Relaxed structures from a DFT study of an adlayer of NO on Al/Ru-terminated RuAl(110)

They can include metastable forms and reference structures, such as a clean host or a free molecule. Learned potentials proposed many of the starting structures, and made any amorphous part.

A slab (Al32N8O8Ru32), relaxed in rev-vdW-DF2 with the first 32 atoms held:
80
Lattice="10.3674 0 0 -3.4558 9.7744 0 0 0 22.5" pbc="T T F"
Ru 0.864 1.222 6
Al 3.456 1.222 6
Ru 6.048 1.222 6
Al 8.639 1.222 6
Al 0 3.665 6
Ru 2.592 3.665 6
Al 5.184 3.665 6
Ru 7.776 3.665 6
Ru -0.864 6.109 6
Al 1.728 6.109 6
Ru 4.32 6.109 6
Al 6.912 6.109 6
Al -1.728 8.553 6
Ru 0.864 8.553 6
Al 3.456 8.553 6
Ru 6.048 8.553 6
Al 0 0 8.116
Ru 2.592 0 8.116
Al 5.184 0 8.116
Ru 7.776 0 8.116
Ru -0.864 2.444 8.116
Al 1.728 2.444 8.116
Ru 4.32 2.444 8.116
Al 6.912 2.444 8.116
Al -1.728 4.887 8.116
Ru 0.864 4.887 8.116
Al 3.456 4.887 8.116
Ru 6.048 4.887 8.116
Ru -2.592 7.331 8.116
Al 0 7.331 8.116
Ru 2.592 7.331 8.116
Al 5.184 7.331 8.116
Ru 0.864 1.221 10.234
Al 3.456 1.221 10.222
Ru 6.048 1.222 10.234
Al 8.64 1.221 10.222
Al 0 3.665 10.222
Ru 2.592 3.665 10.234
Al 5.184 3.665 10.222
Ru 7.776 3.665 10.234
Ru -0.864 6.109 10.234
Al 1.728 6.109 10.222
Ru 4.32 6.109 10.234
Al 6.912 6.109 10.222
Al -1.728 8.552 10.222
Ru 0.864 8.552 10.234
Al 3.456 8.552 10.222
Ru 6.048 8.552 10.234
Al -0.001 -0.001 12.248
Al 5.183 -0.001 12.248
Al 1.727 2.443 12.248
Al 6.911 2.443 12.248
Al -1.729 4.887 12.248
Al 3.455 4.887 12.248
Al -0.001 7.33 12.248
Al 5.183 7.33 12.248
Ru 4.319 2.442 12.57
Ru 9.502 2.443 12.57
Ru 0.863 4.886 12.57
Ru 6.047 4.886 12.57
Ru 2.591 7.33 12.57
Ru 7.774 7.33 12.57
Ru -0.865 9.773 12.57
Ru 4.319 9.773 12.57
N 4.317 2.44 14.341
N 9.504 2.439 14.341
N 0.863 4.884 14.341
N 6.047 4.882 14.341
N 2.592 7.327 14.341
N 7.773 7.327 14.341
N -0.864 9.769 14.341
N 4.318 9.771 14.341
O 4.316 2.438 15.51
O 9.505 2.436 15.51
O 0.862 4.882 15.511
O 6.048 4.878 15.51
O 2.593 7.323 15.51
O 7.772 7.324 15.51
O -0.864 9.766 15.51
O 4.317 9.77 15.51

A slab (Al32N8O8Ru32), relaxed in rev-vdW-DF2 with the first 32 atoms held:
80
Lattice="10.3674 0 0 -3.4558 9.7744 0 0 0 22.5" pbc="T T F"
Ru 0.864 1.222 6
Al 3.456 1.222 6
Ru 6.048 1.222 6
Al 8.639 1.222 6
Al 0 3.665 6
Ru 2.592 3.665 6
Al 5.184 3.665 6
Ru 7.776 3.665 6
Ru -0.864 6.109 6
Al 1.728 6.109 6
Ru 4.32 6.109 6
Al 6.912 6.109 6
Al -1.728 8.553 6
Ru 0.864 8.553 6
Al 3.456 8.553 6
Ru 6.048 8.553 6
Al 0 0 8.116
Ru 2.592 0 8.116
Al 5.184 0 8.116
Ru 7.776 0 8.116
Ru -0.864 2.444 8.116
Al 1.728 2.444 8.116
Ru 4.32 2.444 8.116
Al 6.912 2.444 8.116
Al -1.728 4.887 8.116
Ru 0.864 4.887 8.116
Al 3.456 4.887 8.116
Ru 6.048 4.887 8.116
Ru -2.592 7.331 8.116
Al 0 7.331 8.116
Ru 2.592 7.331 8.116
Al 5.184 7.331 8.116
Ru 0.864 1.222 10.234
Al 3.456 1.222 10.222
Ru 6.048 1.222 10.234
Al 8.64 1.222 10.222
Al 0 3.665 10.222
Ru 2.592 3.665 10.234
Al 5.184 3.665 10.222
Ru 7.776 3.665 10.234
Ru -0.864 6.109 10.234
Al 1.728 6.109 10.222
Ru 4.32 6.109 10.234
Al 6.912 6.109 10.222
Al -1.728 8.552 10.222
Ru 0.864 8.552 10.234
Al 3.456 8.553 10.222
Ru 6.048 8.552 10.234
Al 0 0 12.248
Al 5.184 0 12.248
Al 1.728 2.443 12.248
Al 6.911 2.443 12.248
Al -1.728 4.887 12.248
Al 3.456 4.887 12.248
Al 0 7.33 12.248
Al 5.183 7.33 12.248
Ru 2.592 0 12.57
Ru 4.32 2.443 12.57
Ru 9.503 2.443 12.57
Ru 0.863 4.886 12.57
Ru 6.048 4.887 12.57
Ru -2.592 7.331 12.57
Ru 2.591 7.33 12.57
Ru 4.319 9.773 12.57
N 2.593 0.001 14.341
N 4.322 2.444 14.341
N 9.499 2.441 14.341
N 0.866 4.88 14.341
N 6.048 4.889 14.341
N -2.591 7.332 14.341
N 2.587 7.328 14.341
N 4.321 9.768 14.341
O 2.595 0.002 15.511
O 4.324 2.445 15.511
O 9.494 2.44 15.511
O 0.868 4.873 15.51
O 6.049 4.89 15.511
O -2.589 7.333 15.511
O 2.583 7.326 15.511
O 4.321 9.762 15.51

A slab (Al32N9O9Ru32), relaxed in rev-vdW-DF2 with the first 32 atoms held:
82
Lattice="10.3674 0 0 -3.4558 9.7744 0 0 0 22.5" pbc="T T F"
Ru 0.864 1.222 6
Al 3.456 1.222 6
Ru 6.048 1.222 6
Al 8.639 1.222 6
Al 0 3.665 6
Ru 2.592 3.665 6
Al 5.184 3.665 6
Ru 7.776 3.665 6
Ru -0.864 6.109 6
Al 1.728 6.109 6
Ru 4.32 6.109 6
Al 6.912 6.109 6
Al -1.728 8.553 6
Ru 0.864 8.553 6
Al 3.456 8.553 6
Ru 6.048 8.553 6
Al 0 0 8.116
Ru 2.592 0 8.116
Al 5.184 0 8.116
Ru 7.776 0 8.116
Ru -0.864 2.444 8.116
Al 1.728 2.444 8.116
Ru 4.32 2.444 8.116
Al 6.912 2.444 8.116
Al -1.728 4.887 8.116
Ru 0.864 4.887 8.116
Al 3.456 4.887 8.116
Ru 6.048 4.887 8.116
Ru -2.592 7.331 8.116
Al 0 7.331 8.116
Ru 2.592 7.331 8.116
Al 5.184 7.331 8.116
Al 3.452 1.215 10.216
Ru 6.045 1.212 10.22
Al 8.633 1.215 10.215
Al 0.009 3.679 10.223
Ru 2.592 3.663 10.248
Al 5.179 3.664 10.214
Ru -0.865 6.117 10.212
Al 1.73 6.107 10.215
Ru 4.317 6.108 10.231
Al 6.907 6.111 10.213
Ru 0.873 8.547 10.222
Al 3.463 8.549 10.217
Al -1.73 8.561 10.211
Ru 6.048 8.552 10.231
Ru 0.851 1.25 10.308
Ru 7.781 3.658 10.268
Al 6.834 2.427 12.213
Al 3.452 4.885 12.249
Al -1.742 4.953 12.21
Al 0.009 7.32 12.227
Al 5.183 7.327 12.243
Al 1.751 9.759 12.238
Al 1.829 2.437 12.286
Al -3.442 9.735 12.251
Ru -0.814 9.704 12.544
Ru 4.34 2.421 12.579
Ru 0.834 4.918 12.556
Ru 6.025 4.893 12.564
Ru 2.606 7.328 12.567
Ru 7.765 7.328 12.577
Ru 4.352 9.772 12.58
Ru 9.435 2.47 12.677
N 0.731 2.11 13.84
N 8.6 2.885 14.22
N 0.731 4.93 14.329
N 5.948 4.928 14.334
N 2.583 7.322 14.339
N 7.769 7.306 14.35
N -0.728 9.631 14.314
N 4.306 2.406 14.353
N 4.368 9.763 14.353
O 0.784 2.041 15.05
O 8.387 3.022 15.36
O 4.295 2.388 15.52
O 0.608 4.915 15.492
O 5.856 4.966 15.499
O 2.569 7.315 15.509
O 7.759 7.281 15.518
O -0.647 9.544 15.476
O 4.431 9.752 15.521

A slab (Al32N9O9Ru32), relaxed in rev-vdW-DF2 with the first 32 atoms held:
82
Lattice="10.3674 0 0 -3.4558 9.7744 0 0 0 22.5" pbc="T T F"
Ru 0.864 1.222 6
Al 3.456 1.222 6
Ru 6.048 1.222 6
Al 8.639 1.222 6
Al 0 3.665 6
Ru 2.592 3.665 6
Al 5.184 3.665 6
Ru 7.776 3.665 6
Ru -0.864 6.109 6
Al 1.728 6.109 6
Ru 4.32 6.109 6
Al 6.912 6.109 6
Al -1.728 8.553 6
Ru 0.864 8.553 6
Al 3.456 8.553 6
Ru 6.048 8.553 6
Al 0 0 8.116
Ru 2.592 0 8.116
Al 5.184 0 8.116
Ru 7.776 0 8.116
Ru -0.864 2.444 8.116
Al 1.728 2.444 8.116
Ru 4.32 2.444 8.116
Al 6.912 2.444 8.116
Al -1.728 4.887 8.116
Ru 0.864 4.887 8.116
Al 3.456 4.887 8.116
Ru 6.048 4.887 8.116
Ru -2.592 7.331 8.116
Al 0 7.331 8.116
Ru 2.592 7.331 8.116
Al 5.184 7.331 8.116
Al 3.465 1.235 10.223
Ru 6.055 1.224 10.211
Al 8.648 1.223 10.211
Al -0.006 3.66 10.216
Ru 2.589 3.666 10.247
Al 5.181 3.667 10.215
Ru 7.767 3.672 10.222
Ru -0.873 6.103 10.22
Al 1.728 6.105 10.214
Ru 4.319 6.107 10.23
Al 6.905 6.115 10.217
Al -1.734 8.545 10.215
Al 3.458 8.55 10.213
Ru 6.046 8.553 10.231
Ru 0.895 1.219 10.308
Ru 0.854 8.556 10.268
Al 5.249 0.009 12.209
Al 6.897 2.449 12.227
Al 3.454 4.883 12.249
Al 8.615 4.904 12.238
Al 0.008 7.253 12.213
Al 5.179 7.33 12.243
Al 10.324 0 12.251
Al 1.687 2.537 12.286
Ru 9.419 2.467 12.544
Ru 4.358 2.426 12.555
Ru 0.835 4.9 12.578
Ru 6.039 4.9 12.566
Ru 2.603 7.312 12.564
Ru 7.761 7.361 12.58
Ru 4.319 9.764 12.577
Ru -0.819 9.72 12.677
N 1.747 1.394 13.841
N -0.148 9.07 14.218
N 4.409 2.329 14.328
N 9.327 2.521 14.314
N 6.042 4.877 14.338
N 2.663 7.25 14.333
N 4.295 9.76 14.35
N 0.834 4.861 14.352
N 7.741 7.378 14.353
O 1.666 1.423 15.051
O 0.054 8.912 15.358
O 4.439 2.201 15.49
O 9.223 2.563 15.477
O 0.821 4.844 15.52
O 6.042 4.861 15.508
O 2.731 7.174 15.499
O 7.704 7.441 15.52
O 4.272 9.743 15.518

A slab (Al32N9O9Ru32), relaxed in rev-vdW-DF2 with the first 32 atoms held:
82
Lattice="10.3674 0 0 -3.4558 9.7744 0 0 0 22.5" pbc="T T F"
Ru 0.864 1.222 6
Al 3.456 1.222 6
Ru 6.048 1.222 6
Al 8.639 1.222 6
Al 0 3.665 6
Ru 2.592 3.665 6
Al 5.184 3.665 6
Ru 7.776 3.665 6
Ru -0.864 6.109 6
Al 1.728 6.109 6
Ru 4.32 6.109 6
Al 6.912 6.109 6
Al -1.728 8.553 6
Ru 0.864 8.553 6
Al 3.456 8.553 6
Ru 6.048 8.553 6
Al 0 0 8.116
Ru 2.592 0 8.116
Al 5.184 0 8.116
Ru 7.776 0 8.116
Ru -0.864 2.444 8.116
Al 1.728 2.444 8.116
Ru 4.32 2.444 8.116
Al 6.912 2.444 8.116
Al -1.728 4.887 8.116
Ru 0.864 4.887 8.116
Al 3.456 4.887 8.116
Ru 6.048 4.887 8.116
Ru -2.592 7.331 8.116
Al 0 7.331 8.116
Ru 2.592 7.331 8.116
Al 5.184 7.331 8.116
Ru 0.866 1.222 10.248
Al 3.462 1.227 10.216
Ru 6.056 1.215 10.222
Al 8.642 1.22 10.215
Al -0.01 3.652 10.224
Al 5.176 3.665 10.211
Ru 7.768 3.664 10.212
Al 1.733 6.117 10.215
Ru 4.321 6.109 10.231
Al 6.909 6.112 10.213
Al 3.463 8.547 10.217
Al -1.728 8.557 10.215
Ru 0.873 8.559 10.22
Ru 6.048 8.555 10.231
Ru 2.561 3.668 10.308
Ru -0.854 6.106 10.268
Al 0.002 0.004 12.249
Al 6.926 2.439 12.227
Al 8.574 4.878 12.21
Al 5.188 7.332 12.243
Al -0.008 7.409 12.213
Al 1.752 9.757 12.238
Al 1.769 2.35 12.286
Al 3.499 4.887 12.251
Ru 4.404 2.419 12.544
Ru 9.466 2.462 12.556
Ru 6.048 4.897 12.577
Ru 2.606 7.301 12.58
Ru 7.764 7.349 12.564
Ru -0.836 9.761 12.579
Ru 4.329 9.762 12.567
Ru 0.819 4.941 12.677
N 1.709 3.493 13.84
N 0.148 5.592 14.22
N 7.782 0.012 14.339
N 4.497 2.36 14.314
N 9.415 2.56 14.329
N 6.066 4.899 14.35
N 7.705 7.406 14.334
N 2.616 0.026 14.353
N 2.623 7.287 14.354
O 1.791 3.464 15.05
O -0.05 5.747 15.361
O 2.622 0.043 15.52
O 7.785 0.028 15.508
O 4.601 2.311 15.476
O 9.386 2.689 15.49
O 6.08 4.914 15.519
O 2.656 7.233 15.521
O 7.637 7.475 15.5

A slab (Al32N9O9Ru32), relaxed in rev-vdW-DF2 with the first 32 atoms held:
82
Lattice="10.3674 0 0 -3.4558 9.7744 0 0 0 22.5" pbc="T T F"
Ru 0.864 1.222 6
Al 3.456 1.222 6
Ru 6.048 1.222 6
Al 8.639 1.222 6
Al 0 3.665 6
Ru 2.592 3.665 6
Al 5.184 3.665 6
Ru 7.776 3.665 6
Ru -0.864 6.109 6
Al 1.728 6.109 6
Ru 4.32 6.109 6
Al 6.912 6.109 6
Al -1.728 8.553 6
Ru 0.864 8.553 6
Al 3.456 8.553 6
Ru 6.048 8.553 6
Al 0 0 8.116
Ru 2.592 0 8.116
Al 5.184 0 8.116
Ru 7.776 0 8.116
Ru -0.864 2.444 8.116
Al 1.728 2.444 8.116
Ru 4.32 2.444 8.116
Al 6.912 2.444 8.116
Al -1.728 4.887 8.116
Ru 0.864 4.887 8.116
Al 3.456 4.887 8.116
Ru 6.048 4.887 8.116
Ru -2.592 7.331 8.116
Al 0 7.331 8.116
Ru 2.592 7.331 8.116
Al 5.184 7.331 8.116
Al 3.461 1.22 10.21
Ru 6.04 1.221 10.212
Al 8.636 1.23 10.226
Al 0.004 3.657 10.226
Ru 2.599 3.666 10.212
Al 5.178 3.668 10.21
Al 1.726 6.103 10.217
Ru 4.316 6.12 10.225
Al 6.905 6.128 10.225
Al -1.721 8.534 10.224
Ru 0.868 8.543 10.224
Al 3.458 8.559 10.217
Ru 0.871 1.198 10.264
Ru 7.768 3.689 10.262
Ru -0.869 6.089 10.255
Ru 6.053 8.572 10.256
Al 1.777 2.435 12.218
Al 6.863 2.453 12.217
Al 3.45 4.889 12.234
Al 1.733 9.772 12.232
Al 8.603 4.924 12.329
Al 0.011 7.302 12.25
Al 5.172 7.36 12.254
Al -3.42 9.737 12.332
Ru -0.864 2.444 12.525
Ru 5.987 4.915 12.541
Ru -0.804 9.746 12.54
Ru 7.716 0.035 12.558
Ru 4.32 2.443 12.567
Ru 0.922 4.854 12.558
Ru -2.591 7.33 12.581
Ru 2.591 7.332 12.563
N -0.135 1.24 13.881
N 8.773 3.651 13.879
N 7.647 0.13 14.331
N 4.321 2.439 14.341
N 0.99 4.76 14.331
N 5.919 4.96 14.312
N 2.583 7.337 14.335
N -0.734 9.693 14.311
N -2.583 7.322 14.356
O -0.05 1.275 15.084
O 8.694 3.618 15.083
O 7.546 0.259 15.486
O 4.319 2.436 15.508
O 1.095 4.629 15.486
O 5.848 5.01 15.476
O -2.579 7.317 15.523
O 2.575 7.341 15.504
O -0.664 9.636 15.475

A slab (Al32N10O10Ru32), relaxed in rev-vdW-DF2 with the first 32 atoms held:
84
Lattice="10.3674 0 0 -3.4558 9.7744 0 0 0 22.5" pbc="T T F"
Ru 0.864 1.222 6
Al 3.456 1.222 6
Ru 6.048 1.222 6
Al 8.639 1.222 6
Al 0 3.665 6
Ru 2.592 3.665 6
Al 5.184 3.665 6
Ru 7.776 3.665 6
Ru -0.864 6.109 6
Al 1.728 6.109 6
Ru 4.32 6.109 6
Al 6.912 6.109 6
Al -1.728 8.553 6
Ru 0.864 8.553 6
Al 3.456 8.553 6
Ru 6.048 8.553 6
Al 0 0 8.116
Ru 2.592 0 8.116
Al 5.184 0 8.116
Ru 7.776 0 8.116
Ru -0.864 2.444 8.116
Al 1.728 2.444 8.116
Ru 4.32 2.444 8.116
Al 6.912 2.444 8.116
Al -1.728 4.887 8.116
Ru 0.864 4.887 8.116
Al 3.456 4.887 8.116
Ru 6.048 4.887 8.116
Ru -2.592 7.331 8.116
Al 0 7.331 8.116
Ru 2.592 7.331 8.116
Al 5.184 7.331 8.116
Al 3.453 1.222 10.218
Ru 6.048 1.222 10.201
Al 8.645 1.222 10.219
Al 0.001 3.66 10.219
Al 5.169 3.669 10.214
Ru 7.758 3.678 10.213
Ru -0.864 6.108 10.201
Al 1.736 6.097 10.214
Ru 4.319 6.109 10.235
Al 6.903 6.121 10.214
Ru 0.881 8.541 10.214
Al 3.47 8.549 10.214
Al -1.729 8.555 10.218
Ru 2.582 3.652 10.259
Ru 6.057 8.566 10.259
Ru 0.866 1.22 10.353
Al 6.879 2.452 12.204
Al 8.621 4.915 12.204
Al 0.017 7.302 12.203
Al 1.761 9.768 12.203
Al 3.449 4.879 12.26
Al 5.189 7.341 12.26
Al 1.743 2.467 12.387
Al 6.895 9.753 12.387
Ru 7.74 0.012 12.545
Ru 4.356 2.433 12.545
Ru 9.4 2.516 12.539
Ru 0.84 4.916 12.546
Ru -2.569 7.302 12.545
Ru -0.764 9.705 12.538
Ru 6.03 4.901 12.553
Ru 2.607 7.319 12.552
N 7.639 0.086 14.316
N 0.386 0.537 14.278
N 1.353 1.901 14.277
N 4.463 2.36 14.316
N 9.064 2.749 14.271
N 6.031 4.909 14.325
N 0.731 4.983 14.316
N -2.453 7.235 14.315
N 2.608 7.315 14.325
N -0.413 9.465 14.267
O 0.128 0.167 15.387
O 1.619 2.267 15.386
O 8.859 2.888 15.413
O -0.206 9.33 15.409
O 7.517 0.157 15.474
O 4.59 2.292 15.474
O 6.004 4.939 15.493
O 0.617 5.068 15.474
O -2.333 7.151 15.473
O 2.635 7.291 15.493

A slab (Al32N10O10Ru32), relaxed in rev-vdW-DF2 with the first 32 atoms held:
84
Lattice="10.3674 0 0 -3.4558 9.7744 0 0 0 22.5" pbc="T T F"
Ru 0.864 1.222 6
Al 3.456 1.222 6
Ru 6.048 1.222 6
Al 8.639 1.222 6
Al 0 3.665 6
Ru 2.592 3.665 6
Al 5.184 3.665 6
Ru 7.776 3.665 6
Ru -0.864 6.109 6
Al 1.728 6.109 6
Ru 4.32 6.109 6
Al 6.912 6.109 6
Al -1.728 8.553 6
Ru 0.864 8.553 6
Al 3.456 8.553 6
Ru 6.048 8.553 6
Al 0 0 8.116
Ru 2.592 0 8.116
Al 5.184 0 8.116
Ru 7.776 0 8.116
Ru -0.864 2.444 8.116
Al 1.728 2.444 8.116
Ru 4.32 2.444 8.116
Al 6.912 2.444 8.116
Al -1.728 4.887 8.116
Ru 0.864 4.887 8.116
Al 3.456 4.887 8.116
Ru 6.048 4.887 8.116
Ru -2.592 7.331 8.116
Al 0 7.331 8.116
Ru 2.592 7.331 8.116
Al 5.184 7.331 8.116
Al 3.453 1.216 10.217
Al 8.644 1.231 10.208
Al 0.004 3.667 10.204
Al 5.184 3.678 10.212
Ru 7.772 3.684 10.208
Ru -0.868 6.107 10.203
Al 1.734 6.102 10.203
Ru 4.321 6.111 10.229
Al 6.904 6.118 10.212
Al -1.74 8.54 10.218
Ru 0.859 8.558 10.248
Al 3.464 8.553 10.203
Ru 6.049 8.558 10.244
Ru 0.874 1.198 10.309
Ru 6.044 1.241 10.252
Ru 2.604 3.639 10.306
Al 6.964 2.481 12.197
Al 8.615 4.915 12.221
Al 0 7.292 12.193
Al 5.187 7.342 12.245
Al 1.822 9.727 12.188
Al 10.275 0.012 12.284
Al 1.595 2.504 12.277
Al 3.448 4.924 12.25
Ru 7.774 0.018 12.569
Ru 9.432 2.533 12.553
Ru 6.012 4.911 12.572
Ru 0.829 4.96 12.551
Ru -2.57 7.311 12.552
Ru 2.624 7.326 12.569
Ru -0.766 9.731 12.64
Ru 4.372 2.423 12.672
N 1.012 0.307 13.833
N 2.666 2.672 13.859
N 5.237 2.113 14.221
N 0.073 9.408 14.211
N 7.866 0 14.342
N 9.393 2.591 14.328
N 0.783 5.01 14.324
N 6.023 4.972 14.345
N -2.422 7.299 14.323
N 2.664 7.322 14.341
O 0.985 0.406 15.038
O 2.596 2.635 15.066
O 5.498 2.051 15.357
O 0.222 9.372 15.37
O 9.317 2.68 15.489
O 0.749 5.067 15.49
O 5.984 5.053 15.511
O -2.262 7.326 15.481
O 2.74 7.311 15.508
O 4.5 9.749 15.506

A slab (Al32N10O10Ru32), relaxed in rev-vdW-DF2 with the first 32 atoms held:
84
Lattice="10.3674 0 0 -3.4558 9.7744 0 0 0 22.5" pbc="T T F"
Ru 0.864 1.222 6
Al 3.456 1.222 6
Ru 6.048 1.222 6
Al 8.639 1.222 6
Al 0 3.665 6
Ru 2.592 3.665 6
Al 5.184 3.665 6
Ru 7.776 3.665 6
Ru -0.864 6.109 6
Al 1.728 6.109 6
Ru 4.32 6.109 6
Al 6.912 6.109 6
Al -1.728 8.553 6
Ru 0.864 8.553 6
Al 3.456 8.553 6
Ru 6.048 8.553 6
Al 0 0 8.116
Ru 2.592 0 8.116
Al 5.184 0 8.116
Ru 7.776 0 8.116
Ru -0.864 2.444 8.116
Al 1.728 2.444 8.116
Ru 4.32 2.444 8.116
Al 6.912 2.444 8.116
Al -1.728 4.887 8.116
Ru 0.864 4.887 8.116
Al 3.456 4.887 8.116
Ru 6.048 4.887 8.116
Ru -2.592 7.331 8.116
Al 0 7.331 8.116
Ru 2.592 7.331 8.116
Al 5.184 7.331 8.116
Al 3.464 1.237 10.218
Ru 6.048 1.228 10.203
Al 8.639 1.218 10.204
Al -0.007 3.658 10.207
Ru 2.587 3.662 10.244
Al 5.173 3.671 10.212
Ru 7.756 3.663 10.208
Al 1.73 6.101 10.203
Ru 4.317 6.108 10.229
Al 6.899 6.106 10.211
Al 3.464 8.549 10.204
Al -1.723 8.558 10.217
Ru 0.858 8.556 10.248
Ru 0.889 1.221 10.31
Ru -0.884 6.106 10.252
Ru 6.077 8.551 10.306
Al 5.22 0.013 12.192
Al 6.877 2.459 12.222
Al 8.621 4.826 12.198
Al 3.445 4.88 12.245
Al 0.076 7.259 12.189
Al 10.266 0.106 12.278
Al 1.685 2.528 12.284
Al 5.146 7.328 12.25
Ru 7.695 0.011 12.551
Ru 4.346 2.43 12.552
Ru 9.395 2.482 12.553
Ru 0.845 4.884 12.569
Ru 6.012 4.915 12.571
Ru 2.607 7.304 12.569
Ru -0.791 9.698 12.64
Ru -2.554 7.287 12.672
N 1.778 1.39 13.834
N 7.006 8.812 13.858
N -1.979 6.577 14.224
N -0.211 9.018 14.215
N 7.631 0.044 14.324
N 4.412 2.293 14.322
N 9.333 2.502 14.328
N 0.898 4.807 14.342
N 5.948 4.896 14.344
N 2.633 7.27 14.341
O 1.676 1.384 15.039
O 7.015 8.887 15.066
O -1.836 6.356 15.361
O -0.134 8.896 15.375
O 7.566 0.065 15.489
O 4.446 2.132 15.48
O 9.23 2.545 15.49
O 0.955 4.735 15.506
O 5.847 4.917 15.509
O 2.677 7.207 15.508

A slab (Al32N10O10Ru32), relaxed in rev-vdW-DF2 with the first 32 atoms held:
84
Lattice="10.3674 0 0 -3.4558 9.7744 0 0 0 22.5" pbc="T T F"
Ru 0.864 1.222 6
Al 3.456 1.222 6
Ru 6.048 1.222 6
Al 8.639 1.222 6
Al 0 3.665 6
Ru 2.592 3.665 6
Al 5.184 3.665 6
Ru 7.776 3.665 6
Ru -0.864 6.109 6
Al 1.728 6.109 6
Ru 4.32 6.109 6
Al 6.912 6.109 6
Al -1.728 8.553 6
Ru 0.864 8.553 6
Al 3.456 8.553 6
Ru 6.048 8.553 6
Al 0 0 8.116
Ru 2.592 0 8.116
Al 5.184 0 8.116
Ru 7.776 0 8.116
Ru -0.864 2.444 8.116
Al 1.728 2.444 8.116
Ru 4.32 2.444 8.116
Al 6.912 2.444 8.116
Al -1.728 4.887 8.116
Ru 0.864 4.887 8.116
Al 3.456 4.887 8.116
Ru 6.048 4.887 8.116
Ru -2.592 7.331 8.116
Al 0 7.331 8.116
Ru 2.592 7.331 8.116
Al 5.184 7.331 8.116
Al 3.47 1.227 10.226
Ru 6.074 1.237 10.248
Al 8.662 1.228 10.217
Al -0.016 3.657 10.213
Al 5.168 3.671 10.222
Ru 7.752 3.66 10.241
Ru -0.871 6.101 10.205
Al 1.728 6.114 10.204
Ru 4.319 6.117 10.212
Al 6.906 6.108 10.212
Al -1.733 8.541 10.219
Ru 0.86 8.554 10.245
Al 3.465 8.55 10.2
Ru 6.058 8.555 10.237
Ru 0.897 1.202 10.325
Ru 2.567 3.668 10.257
Al 3.433 4.929 12.22
Al 8.604 4.897 12.232
Al 0.002 7.288 12.2
Al 5.19 7.333 12.236
Al 1.831 9.744 12.182
Al 10.297 0.006 12.286
Al 6.935 2.442 12.32
Al 1.66 2.514 12.321
Ru 4.303 2.448 12.526
Ru 0.827 4.94 12.547
Ru 4.342 9.747 12.545
Ru 9.453 2.511 12.552
Ru 5.986 4.94 12.553
Ru -2.559 7.301 12.552
Ru 2.609 7.324 12.562
Ru -0.75 9.715 12.662
N 1.03 0.28 13.841
N 5.689 2.18 13.881
N 2.895 2.665 13.886
N 0.119 9.48 14.225
N 9.389 2.553 14.328
N 0.778 4.982 14.319
N 5.914 4.992 14.328
N -2.431 7.271 14.324
N 2.656 7.299 14.334
N 4.429 9.717 14.318
O 0.987 0.365 15.048
O 5.698 2.103 15.085
O 2.893 2.676 15.093
O 0.358 9.498 15.365
O 9.312 2.62 15.489
O 0.736 5.027 15.485
O 5.785 5.078 15.485
O -2.273 7.282 15.482
O 2.714 7.272 15.501
O 4.504 9.683 15.481

A slab (Al32N12O12Ru32), relaxed in rev-vdW-DF2 with the first 32 atoms held:
88
Lattice="10.3674 0 0 -3.4558 9.7744 0 0 0 22.5" pbc="T T F"
Ru 0.864 1.222 6
Al 3.456 1.222 6
Ru 6.048 1.222 6
Al 8.639 1.222 6
Al 0 3.665 6
Ru 2.592 3.665 6
Al 5.184 3.665 6
Ru 7.776 3.665 6
Ru -0.864 6.109 6
Al 1.728 6.109 6
Ru 4.32 6.109 6
Al 6.912 6.109 6
Al -1.728 8.553 6
Ru 0.864 8.553 6
Al 3.456 8.553 6
Ru 6.048 8.553 6
Al 0 0 8.116
Ru 2.592 0 8.116
Al 5.184 0 8.116
Ru 7.776 0 8.116
Ru -0.864 2.444 8.116
Al 1.728 2.444 8.116
Ru 4.32 2.444 8.116
Al 6.912 2.444 8.116
Al -1.728 4.887 8.116
Ru 0.864 4.887 8.116
Al 3.456 4.887 8.116
Ru 6.048 4.887 8.116
Ru -2.592 7.331 8.116
Al 0 7.331 8.116
Ru 2.592 7.331 8.116
Al 5.184 7.331 8.116
Al 3.458 1.225 10.197
Ru 6.057 1.207 10.222
Al 8.651 1.211 10.198
Al 0.011 3.655 10.198
Al 5.186 3.669 10.197
Ru 7.785 3.65 10.222
Ru -0.855 6.094 10.222
Al 1.739 6.098 10.198
Al 6.913 6.112 10.197
Ru 0.873 8.538 10.222
Al 3.467 8.542 10.198
Al -1.726 8.556 10.197
Ru 0.868 1.218 10.297
Ru 2.596 3.661 10.297
Ru 4.324 6.105 10.297
Ru 6.052 8.549 10.297
Al 5.126 0.037 12.2
Al 6.854 2.481 12.2
Al 8.582 4.925 12.2
Al -0.058 7.368 12.2
Al 1.814 2.384 12.334
Al 3.542 4.828 12.334
Al 5.27 7.272 12.334
Al -3.37 9.715 12.334
Ru -0.858 2.441 12.479
Ru 4.375 2.435 12.526
Ru 0.87 4.885 12.478
Ru 6.104 4.878 12.526
Ru -2.536 7.322 12.526
Ru 2.598 7.328 12.478
Ru -0.808 9.766 12.526
Ru 4.326 9.772 12.478
N 7.831 1.635 13.708
N -0.809 4.078 13.708
N 0.919 6.522 13.708
N 2.648 8.966 13.708
N -0.014 1.17 13.874
N 1.715 3.615 13.873
N 3.442 6.058 13.874
N 5.171 8.502 13.873
N 4.488 2.37 14.3
N 6.215 4.814 14.3
N -2.424 7.257 14.3
N -0.697 9.701 14.301
O 7.796 1.688 14.925
O -0.844 4.131 14.925
O 0.884 6.575 14.925
O 2.612 9.018 14.925
O -0.042 1.266 15.069
O 1.687 3.71 15.069
O 3.415 6.153 15.069
O 5.143 8.598 15.069
O 4.54 2.345 15.461
O 6.268 4.79 15.461
O -2.371 7.232 15.461
O -0.644 9.677 15.461
